DFT results

When an O vacancy (charge +1; the missing O was bonded to 4 In; nearest metals In at 1.9 Å, In at 2.2 Å, In at 2.2 Å, In at 2.7 Å and In at 4.0 Å) in amorphous In$_{2}$O$_{3}$ (a-In$_{2}$O$_{3}$) is calculated with LAK on r²SCAN geometries (remark: not checked against measurements; a learned potential made the glass; it may ionize in a larger cell; this form is never the stable one in HSE06), the standard deviation of the whole ESR pattern from In, Ga and H hyperfine splittings is 372.9 mT, the standard deviation of the whole ESR pattern from In, Ga and H hyperfine splittings (without the nucleus that adds most) is 20.6 mT and the participation ratio of the spin (as a share of a cell of about 180 atoms) is 0.041.